Formula; Space group; System; Method; Remark; Result
BaGaF5; P212121; interstitial Ba; HSE; further charges may be stable; "transition level ε(+2/0) measured from the VBM 6.76 eV; transition level ε(+2/0) measured down from the CBM 1.78 eV"
wurtzite-derived Zn3WN4; -; Ce_Zn defect, 2a position with (x, y, z) = (0, 0.17, 0); r²SCAN with HSE06 band edges; -; "zero-phonon transition energy for electron capture by the q = +2 defect 2.32 eV; reorganization energy for electron capture by the q = +2 defect 0.33 eV; avg. phonon energy (e⁻ capture at q = +2) 74 meV; lower bound on the Huang–Rhys factor S for electron capture in charge state +2 4.4; classical barrier for nonradiative electron capture in the +2 charge state 3.03 eV; emission peak energy for radiative electron capture in charge state +2 1.99 eV"
KLiSe; P4/nmm; v_Li^{×} defect, Li-rich; r²SCAN; -; defect formation energy 3.19 eV
PtIn6Ga2O8; Fm-3m; (110) surface, ending in half a plane of In over 2 O, from the bulk band edges; HSE; -; electron affinity (EA) 3.31 eV
GaSb; -; Pd interstitial migration, neutral charge state; RPA+ on r²SCAN's orbitals; -; three-dimensional diffusion barrier 0.32 eV
wurtzite BeTe; P63mc; (10-10)-oriented surface, outermost layer BeTe, subsurface BeTe, from the bulk band edges; HSE; -; electron affinity (EA) 2.65 eV
CaP; P-62m; N on P's site, site 2e at 0 0 0.3, in the growth that favours it most; r²SCAN with HSE06 band edges; -; E_form (E_F at midgap) 1.93 eV
Ni4Sn3Sb; Pmm2; (011)-oriented surface, outermost layer Sb, subsurface 2 Ni and, on the other side, outermost layer Sn, subsurface 2 Ni, Sn and Sn; r²SCAN; -; "average surface energy of the two slab faces 1.40 J m⁻²; mean direction-averaged surface stress (tensile positive) 1.4 N/m"
MnCoGe; P3m1; dilute Ga solute; r²SCAN; it replaces Ge; "solution energy E_sol at solute saturation 0.07 eV; volume change of the host lattice 0.4 Å³ per solute atom"
ordered AgAlTe0.5Se1.5; C2; v_Se defect, growth environment most conducive to this defect, lattice site 4c (0.25, 0.27, 0.71); r²SCAN+rVV10 with HSE06 band edges; -; "ΔE_f(q = +2) with the Fermi energy at the VBM 0.86 eV; ΔE_f(q = 0) with the Fermi energy at the VBM 1.76 eV; ΔE_f(q = -1) with the Fermi energy at the VBM 3.56 eV; ΔE_f(q = -2) with the Fermi energy at the VBM 5.94 eV"
Cu2O; Pn-3m; Mg on Cu's site next to a vacancy of O; HSE; the host may rearrange around Mg_Cu(-1); binding energy (Mg_Cu′ + v_O^{×} → (Mg_Cu-v_O)′, positive if bound) 0.40 eV
rutile TiO2; -; Co_Ti defect, at the chemical potential limit most favorable to the defect; r²SCAN with HSE06 band edges; -; "ΔE_f(q = +1) with the Fermi energy at the VBM 0.84 eV; ΔE_f(q = 0) with the Fermi energy at the VBM 1.39 eV; ΔE_f(q = -1) with the Fermi energy at the VBM 2.36 eV; ΔE_f(q = -2) with the Fermi energy at the VBM 4.22 eV; ΔE_f(q = -3) with the Fermi energy at the VBM 7.25 eV"
Cu3Cr8SnS16; R3m; (10-14)-oriented surface, outermost layer a half-occupied layer of Cr4S8, subsurface 2 Cu, Cr4S8 and CuSn; r²SCAN; -; workfunction 5.61 eV
ZnInGaO4; R3m; N_O defect, 3a position with (x, y, z) = (0, 0, 0.1); DD-RSH-CAM; -; "transition level ε(+1/0) measured from the VBM 0.62 eV; transition level ε(+1/0) measured down from the CBM 3.85 eV; transition level ε(0/-1) measured from the VBM 3.58 eV; transition level ε(0/-1) measured down from the CBM 0.89 eV"
Sb2Se3; R-3c; (01-12)-oriented surface, outermost layer Se, subsurface Sb; r²SCAN+rVV10; -; scalar surface stress ½ Tr f (positive if tensile) 0.2 N/m
Ni2V2O7; P21/c; (100)-oriented surface, outermost layer O, subsurface O; r²SCAN+U; -; displacement of surface oxygen atoms away from the middle of the slab 0.02 Å
LaAlO3; I4/mcm; v_O^{×} defect, 8h site at (0.23, 0.72, 0), O-rich conditions; r²SCAN; -; defect formation energy 6.71 eV
ordered Ca3BiAs0.5P0.5; P21/c; O_Bi defect, at the chemical potential limit most favorable to the defect; r²SCAN+rVV10 with HSE06 band edges; -; "ΔE_f(q = +1) with the Fermi energy at the VBM 1.39 eV; ΔE_f(q = 0) with the Fermi energy at the VBM 2.43 eV; ΔE_f(q = -1) with the Fermi energy at the VBM 3.85 eV"
Sn2P2Se6; P21/c; O on Se's site, site 4e at 0.1 0.19 0.94, in the growth that favours it most; r²SCAN+rVV10 with HSE06 band edges; -; E_form (E_F at midgap) 0.53 eV
K2NiZr2F12·6H2O; P21/c; (100)-oriented surface, outermost layer F, subsurface H; r²SCAN+U; -; displacement of surface fluorine atoms away from the middle of the slab 0.00 Å
ScCrC2; P63/mmc; v_Sc^{×} defect, Sc-rich; r²SCAN; -; defect formation energy 4.10 eV
BaMg2O3; Immm; (101)-oriented surface, outermost layer a half-occupied layer of Ba, subsurface O; r²SCAN; -; displacement of surface barium atoms away from the middle of the slab -0.21 Å
AgCoPO4; P-1; (100)-oriented surface, outermost layer O, subsurface O and AgP, from the bulk band edges; r²SCAN+U; -; ionization energy 6.59 eV
CaAgBi; P63mc; Ag_i defect; HSE; -; "transition level ε(+1/0) measured from the VBM 0.13 eV; transition level ε(+1/0) measured down from the CBM 0.00 eV"